Calculated properties

a-InGaZnO (In:Ga:Zn = 4:1:1), O atom (bonded to 3 In and 1 Ga; 2.66 Å from the defect) at an O vacancy with one H 2.9 Å away (charge -1; as H on metal; the missing O was bonded to 3 In and 1 Zn; the metals nearest to the vacant site are In at 1.9 Å, In at 2.1 Å, Zn at 2.2 Å, In at 2.2 Å and In at 3.6 Å) | LAK on r²SCAN geometries (remark: such values missed their lab check; a learned potential made the glass; it may ionize in a larger cell; metals trap two of the electrons, and in HSE06 such forms are almost never as stable as charge +1) | quadrupole coupling C_Q of ¹⁷O: 3.11 MHz
hexagonal germanium dioxide, complex of an Al-for-Ge substitution and a vacancy on the O sublattice, charge 0, spin 1/2, about C1 symmetry, nucleus: O with 2 Ge at 1.73 to 1.77 Å, 1.77 Å from the atom with the most spin | DD-PBE0 on HSE06 geometries | isotropic ¹⁷O hyperfine coupling a: -104 MHz | axial ¹⁷O hyperfine coupling b (A∥ = a + 2b): -12.3 MHz | quadrupole coupling eQVzz/h of ¹⁷O: -8.01 MHz | net spin on the atom (in its Voronoi cell): 0.080 electrons
monoclinic zirconia (space group P2_1/c, No. 14), complex of a F-for-O substitution and interstitial F, charge +1, spin 1/2, on the O site with 3 Zr at a mean 2.09 Å, about C1 symmetry, nucleus: F with 3 Zr at 2.23 to 2.25 Å, 1 F at 2.24 Å and 3 O at 2.44 to 2.54 Å, part of the defect, 3.53 Å from the atom with the most spin | DD-PBE0 on HSE06 geometries | isotropic ¹⁹F hyperfine coupling a: -2.10 MHz | axial ¹⁹F hyperfine coupling b (A∥ = a + 2b): 2.13 MHz | net spin on the atom (in its Voronoi cell): 0.001 electrons
fluorinated wurtzite ZnO(10-10) slab, 11.9 F per nm², F atom (bonded to Zn of the surface) of reacted ClF3 (split into ClF2 (on O and Zn) and F (on Zn)), coverage 0.75 per nm² | HSE06 ΔSCF on r²SCAN+rVV10 geometries (remark: not checked against measurements; the surface is metastable, as it has a lower form; other products may be lower) | core-level F 1s binding-energy shift (relative to F bonded to Cl in gaseous ClF3, a mean over 3 such atoms): -2.97 eV
α-cristobalite SiO2(101) at a hydroxyl coverage of 4.9 nm⁻² (one OH per silanol Si), reaction O-H* + AlBr3 → O-AlBr2* + HBr (first ligand exchange), 1.63 nm² cell | HSE06-D3(BJ)//r²SCAN+rVV10 with a ωB97M-V cluster correction (remark: r2SCAN+rVV10 missed its lab check on barriers; a lower path may exist) | activation barrier (largest rise from a minimum to a saddle): 0.69 eV | transition-state energy (relative to the separated reactants): -1.11 eV | reverse barrier (largest rise from a minimum to a saddle): 0.60 eV
Ru2Al3 (space group I4/mmm), free-standing 1.34 nm diameter [100] nanowire, 32 atoms per repeat, as Al19Ru13 | r²SCAN (remark: magnetic here, unlike the bulk, perhaps spuriously) | mean change in bond length on relaxing from the ideal cut: -1.0 % | largest distance between nuclei across the wire: 12.6 Å
the reaction SiH3Cl* → SiH3* + Cl* on Si-terminated TaSi2(10-12) precovered with 7.9 CH3 per nm², 1.53 nm² cell | optB88-vdW//rev-vdW-DF2 (remark: the same calculation in rev-vdW-DF2 missed its lab check on clean surfaces' barriers; the surface itself rearranges; an adsorbed state may be short-lived; it may split as it lands; the layer has a lower arrangement that the search missed; the barrier may be far too high, as the path may not begin at the reactant's lowest pose; the saddle has no imaginary mode on a rigid slab; further bonds break past the saddle) | activation barrier from the adsorbed reactant: 0.92 eV
bare AlN(10-10) surface, ordered monolayer of the carboxylic acid C13H26O2 (R-COOH → RCOO* + H*, R = dodecyl, H* on a surface anion), 3.24 molecules per nm², 1 per cell | rev-vdW-DF2 (remark: not checked against measurements) | reaction energy per molecule (from the uncoated surface and the gas, negative if favourable): -5.43 eV | reaction energy per area (from the uncoated surface and the gas, negative if favourable): -17.6 eV/nm²
the reaction SiCl4* → SiCl3* + Cl* on Si-terminated C54-TiSi2(111) precovered with 1.7 C6H6 per nm², 1.82 nm² cell | harmonic transition-state theory on RPBE//rev-vdW-DF2 (remark: may be too fast, as any rise to the separated fragments isn't counted) | log10 of the reaction probability per collision from the gas (300 °C, if the layer doesn't block it): -12.6
reaction Ni(iPr-amd)2(g) + SiH4(g) → NiSi(s) + 2 CH3CH(CH3)NCHCH3(g) + 4/3 CH3CCH(g) + 2 HCN(g) + 13/3 H2(g), iPr-amd: N,N'-diisopropylacetamidinate | optB88-vdW//rev-vdW-DF2 (remark: this method missed its lab check, putting depositions too far uphill) | electronic reaction energy: 5.79 eV | reaction free energy with each gas at 1 bar (200 °C): -0.78 eV | reaction free energy with each gas at 1 bar (300 °C): -1.94 eV | reaction free energy with each gas at 1 bar (400 °C): -3.11 eV
reaction N2H4* → 2 NH2* on Ir(111) precovered with 1.9 (EtCp) per nm², 1.61 nm² cell | optB88-vdW//rev-vdW-DF2 (remark: the same calculation in rev-vdW-DF2 missed its lab check on clean surfaces' barriers; any barrier to entering the layer is left out) | energy of the transition state relative to the gas-phase reactant: -0.93 eV
titanium monosilicide (space group Pnma, No. 62), vacancy-mediated K diffusion, on Si's site, paired with a vacancy of Si, axes b < c < a | optB86b-vdW on r²SCAN geometries (remark: the same calculation in r2SCAN missed its lab check; an upper bound) | activation energy of diffusion at a fixed vacancy concentration: 0.72 eV
Ta(NtBu)(NEt2)3 adsorbed on hydroxylated β-Ga2O3(010), with 5.8 terminal OH and 5.8 bridging OH per nm², coverage 0.49 per nm², intact | rev-vdW-DF2//r²SCAN+rVV10 (remark: not checked against measurements; at best metastable, as a reacted form is lower in r2SCAN+rVV10) | adsorption energy (negative if bound): -0.98 eV
monoclinic HfO2 (space group P21/c), C on O's site next to W on Hf's site, charge -1, spin 1/2, on the O site with 4 Hf at a mean 2.20 Å, about C1 symmetry, nucleus: O with 3 Hf at 2.06 to 2.10 Å and 1 W at 2.71 Å, 2.71 Å from the atom with the most spin | HSE | isotropic ¹⁷O hyperfine coupling a: -19.6 MHz | axial ¹⁷O hyperfine coupling b (A∥ = a + 2b): -3.80 MHz | quadrupole coupling eQVzz/h of ¹⁷O: 1.64 MHz | field-gradient asymmetry η: 0.42 | net spin on the atom (in its Voronoi cell): 0.030 electrons | net s spin on the atom (in its PAW sphere): 0.002 electrons
C at an interstitial site near the interface between (1-100)-oriented 4H-SiC and its SiO2 overlayer, 1.0 Å into the amorphous SiO2 from interface 2, bonded to 1 C + 1 O at charge +2, bonded to 1 C + 1 O + 1 Si at charge -2 | HSE (remark: one site in one model; the defect moves or rebonds away from this site) | net spin moment (charge state 0): 0.00 μB | length of the C atom's shortest bond, to O (charge state 0): 1.218 Å | intrinsic atomic orbital (IAO) charge of the C atom (charge state 0): 0.58 e
gaseous CoGa2(C5H10O2)2(tBu)4 (C5H10O2 has SMILES CC(C)(C[O-])C[O-]), from the crystal with space group P-1, 3 formula units per primitive cell, an ordered model of a disordered crystal | r²SCAN on an unrelaxed geometry taken from a crystal | energy of the S = 1/2 state relative to the S = 3/2 state: 17 kJ/mol | energy of the S = 5/2 state relative to the S = 3/2 state: 423 kJ/mol
gaseous VH(NHMe)3, name: hydridotris(methylamido)vanadium | ωB97M-V without VV10//ωB97X-D3(BJ) (remark: not checked against measurements) | mean static electronic polarizability: 16.5 Å³
SiO2 on Si(111), O atom (bonded to 1 H at 0.96 Å and 1 Si at 1.61 Å with an angle of 115°; 3.1 Å from the defect's centre; 4.5 Å into the amorphous SiO2 from the interface) at a Si dangling bond (backed by two O and one Si) with added F (charge 0; 1.6 Å into the amorphous SiO2 from the interface) in a stack | PBEsol ΔSCF on HSE06 geometries (remark: atoms' shifts narrowly missed their lab check; one small model of the interface) | core-level O 1s binding-energy shift (relative to the same atom without the defect): -0.47 eV | initial-state part of the O 1s shift (relative to the same atom without the defect): -0.39 eV | final-state (screening) part of the O 1s shift (relative to the same atom without the defect): -0.08 eV
diamond-cubic Ge (space group Fd-3m), As on Ge's site next to a vacancy of Ge, in its lowest form at each charge | HSE (remark: the spin is unsure) | transition level above the valence band top at a hydrostatic volume change of -1.5% (-1/-2): 0.439 eV | transition level above the valence band top at a hydrostatic volume change of +1.5% (-1/-2): 0.447 eV | transition level above the valence band top at -2% biaxial strain in the (001) plane in the most favourable orientation (-1/-2): 0.276 eV | transition level above the valence band top at +2% biaxial strain in the (001) plane in the most favourable orientation (-1/-2): 0.229 eV | transition level above the valence band top at -1% strain under uniaxial stress along [110] in the most favourable orientation (-1/-2): 0.332 eV | transition level above the valence band top at +1% strain under uniaxial stress along [110] in the most favourable orientation (-1/-2): 0.402 eV
O/c-TaN(100) (cubic phase) with 7.8 O atoms nm⁻² adsorbed on the originally clean surface, reaction H2O(g) → O(surface) + H2(g), 0.77 nm² cell | rev-vdW-DF2//r²SCAN+rVV10 (remark: not checked against measurements; a rebuilt layer, which a real surface needn't reach; r2SCAN+rVV10's magnetism here may be an artefact; the starting surface has a lower form) | mean reaction energy (from zero up to this coverage): -1.71 eV
a-InGaZnO (In:Ga:Zn = 10:1:1), O atom (bonded to 1 In, 1 Ga and 1 Zn; 3.98 Å from the defect) at an O vacancy (charge +2; the missing O was bonded to 3 In and 1 Zn; nearest metals In at 2.0 Å, Zn at 2.2 Å, In at 2.2 Å, In at 2.9 Å and Zn at 3.1 Å) | r²SCAN (remark: such values missed their lab check; a learned potential made the glass; includes a lasting rearrangement of the glass) | quadrupole coupling C_Q of ¹⁷O: 4.62 MHz | field-gradient asymmetry η: 0.49
rock-salt SrO with 4 Mg for Sr in 16 formula units, one quasi-random cell, stress-free | LDA (remark: not checked against measurements) | energy relative to 0.75 rock-salt SrO + 0.25 rock-salt MgO: 295.6 meV per formula unit
gaseous Mo(CO)5(py), name: pentacarbonyl(pyridine)molybdenum | G0W0@ωB97X-D3(BJ)//ωB97X-D3(BJ) (remark: not checked against measurements) | binding energy of occupied level 19 (counted from the highest, with levels of like energy grouped): 17.6 eV | binding energy of occupied level 20 (counted from the highest, with levels of like energy grouped): 18.3 eV | binding energy of occupied level 21 (counted from the highest, with levels of like energy grouped): 18.5 eV | binding energy of occupied level 22 (counted from the highest, with levels of like energy grouped): 18.8 eV | binding energy of occupied level 23 (counted from the highest, with levels of like energy grouped): 21.4 eV | binding energy of occupied level 24 (counted from the highest, with levels of like energy grouped): 25.1 eV
intermediate in the aqueous oxidation of the Si-C bond of Si(OSiH3)2(OH)-CH3 (a cluster model of a low-k organosilicate) by HO2⁻, 3 further explicit waters, etchant at 1 mol/L, multistep oxidation; at this point: adduct | B3LYP-D4/C-PCM | Si-C distance (bond to the leaving group): 1.881 Å
OH adsorbed on Si-terminated IrSi(011) (axes b < a < c) precovered with 5.1 OH per nm², 1.57 nm² cell | optB88-vdW//rev-vdW-DF2 (remark: the same calculation in rev-vdW-DF2 missed its lab check on clean surfaces; the layer rearranges into a higher form than its reference, and a lower one may exist) | formation energy (against H2O(g) and H2(g)): -0.15 eV | change in adsorption energy from the clean surface (positive if weaker): 1.15 eV
silicon, complex of Au at a substitutional site and Ge at a substitutional site, charge +1, spin 1, about Cs symmetry, nucleus: Ge with 3 Si at 2.39 to 2.40 Å and 1 Au at 2.57 Å, part of the defect, 2.57 Å from the atom with the most spin | HSE (remark: the ground state is unsure; the isotropic part lacks core polarization) | principal ⁷³Ge hyperfine value (smallest in size): 1.15 MHz | principal ⁷³Ge hyperfine value (middle in size): 2.01 MHz | principal ⁷³Ge hyperfine value (largest in size): 2.65 MHz
amorphous In-Ga oxide (In:Ga = 1:1), O atom (neighbours Ga at 1.96 Å (which has 5 O), Ga at 1.99 Å (4 O), In at 2.31 Å (6 O), In at 2.41 Å (7 O); 2.33 Å from the defect) at an O vacancy with one H 3.1 Å away (charge 0; as H on metal; the missing O was bonded to 1 In and 2 Ga; the metals nearest to the vacant site are Ga at 1.9 Å, Ga at 2.2 Å, In at 2.2 Å, Ga at 2.6 Å and Ga at 3.5 Å) | HSE06 on r²SCAN geometries (remark: a learned potential made the glass; it may ionize in a larger cell; this form is never the stable one in HSE06) | net s spin on the atom (in its PAW sphere): 0.005 electrons | net p spin on the atom (in its PAW sphere): 0.046 electrons
interstitial O near the interface of amorphous Al2O3 on bixbyite In2O3(001), 0.0 Å into the amorphous Al2O3 from interface 2, bonded to 1 Al + 1 In + 1 O at charge +2, bonded to 4 In at charge -2 | HSE (remark: one site in one model; one charge is only metastable; the defect moves or rebonds away from this site; its depth differs with its charge; this method missed its lab check) | transition level above valence band of amorphous Al2O3 (0/-2): 2.17 eV | transition level below conduction band of amorphous Al2O3 (0/-2): 3.27 eV
ordered Sc0.125Al0.875N (space group Cm, No. 8), interstitial Ar, an ordered alloy | DD-RSH-CAM (remark: the guest may have taken a host atom's site; this charge state isn't settled) | distance from the Ar atom to its nearest neighbour, Al (charge +4): 2.51 Å
bare Si0.5Ge0.5(100), with buckled dimers (p(2×2)), etch step CH3F(g) → CH3 (on 1 Ge) + F (on 1 Si) (CH3F breaking its C-F bond), 1.22 nm² cell | RPBE//r²SCAN+rVV10 (remark: not checked against measurements; one random arrangement of the alloy) | adsorption energy before reaction (negative if bound): 0.17 eV | reaction energy (from the separated reactants to the product): -2.40 eV
indium phosphide, complex of a Si-for-In substitution and a vacancy on the In sublattice, charge -1, spin 1/2, about C1 symmetry, nucleus: P with 4 In at 2.56 to 2.57 Å, 4.09 Å from the atom with the most spin | HSE (remark: the isotropic part lacks core polarization) | isotropic ³¹P hyperfine coupling a: 31.7 MHz | axial ³¹P hyperfine coupling b (A∥ = a + 2b): 15.2 MHz
substitutional Sb at the Si site 0.4 Å below the Sc-terminated ScSi(010) surface, axes c < a < b, Sb relaxes off the site | BEEF-vdW on rescaled rev-vdW-DF2 geometries (remark: the same calculation in rev-vdW-DF2 missed its lab check on pure metals; run without spin, though it may be magnetic) | substitution energy (Sb taken from gaseous SbH3 minus 3/2 H2, Si returned to solid Si): -1.36 eV